DFT results

When ordered Hg₀.₅Zn₀.₅Se₀.₃₇₅S₀.₆₂₅ [No. 1] is calculated with HSE06, the average electron effective mass is 0.12 m_0.